{"formula": "AuCu2SiS4", "sg": "I-42m", "case": "neutral Si-on-S antisite, 32-atom cell, from the pure elements", "xc": "r2SCAN+SOC", "remark": "doubtful: it includes the strain energy of another functional's geometry", "E_f [eV]": 1.84}
{"formula": "MgCd₄HgTe₆", "sg": "Cm", "case": "neutral interstitial magnesium, 36-atom supercell, referenced to the pure elements", "xc": "GGA-PBEsol", "E_f [eV]": -0.20}
{"formula": "ScTaRuIr", "sg": "F4̄3m", "case": "neutral missing scandium atom, 32-atom supercell, referenced to the pure elements", "xc": "OFR2", "remark": "doubtful: it includes the strain energy of another functional's geometry", "E_f [eV]": 2.24}
{"formula": "LaCoBC", "sg": "P4/nmm", "case": "neutral missing boron atom, 32-atom supercell, referenced to the pure elements", "xc": "PET-OMat-S (machine-learned potential)", "E_f [eV]": -1.33}
{"formula": "Sc₄Ru₃Pd", "sg": "P4/mmm", "case": "neutral missing ruthenium atom (site 3 of 3), 32-atom supercell, referenced to the pure elements", "xc": "r2SCAN-L", "remark": "doubtful: it includes the strain energy of another functional's geometry", "E_f [eV]": 1.53}
{"formula": "TiW₃N₄", "sg": "Imm2", "case": "neutral missing nitrogen atom (next to 2 Ti and 4 W), 32-atom supercell, referenced to the pure elements", "xc": "HSE", "remark": "doubtful: it includes the strain energy of another functional's geometry", "E_f [eV]": 1.82}
{"formula": "In₄GaP₃Sb₂", "sg": "I4̄m2", "case": "neutral missing antimony atom, 30-atom supercell, referenced to the pure elements", "xc": "HSE", "remark": "doubtful: it includes the strain energy of another functional's geometry", "E_f [eV]": 2.10}
{"formula": "Y₆In₂NO", "sg": "Fm3̄m", "case": "neutral missing indium atom, 40-atom supercell, referenced to the pure elements", "xc": "HSE", "remark": "doubtful: it includes the strain energy of another functional's geometry", "E_f [eV]": 4.14}
{"formula": "In3Ga4Sb7", "sg": "I-4m2", "case": "neutral Sb vacancy (site 2 of 4), 28-atom cell, from the pure elements", "xc": "PET-MAD-S 1.6 (machine-learned potential)", "E_f [eV]": 2.50}
{"formula": "YScN2", "sg": "P2/m", "case": "neutral Y-on-Sc antisite (site 2 of 2), 24-atom cell, from the pure elements", "xc": "GGA-PBEsol", "E_f [eV]": 0.63}
{"formula": "Sn₃Ge₄C", "sg": "P3m1", "case": "neutral missing germanium atom (site 3 of 4), 32-atom supercell, referenced to the pure elements", "xc": "HSE", "remark": "doubtful: it includes the strain energy of another functional's geometry", "E_f [eV]": 1.72}
{"formula": "Co3CuAl4", "sg": "P4/mmm", "case": "neutral Cu-on-Al antisite (8-fold site), 32-atom cell, from the pure elements", "xc": "MS-B86bl", "remark": "doubtful: it includes the strain energy of another functional's geometry", "E_f [eV]": 1.74}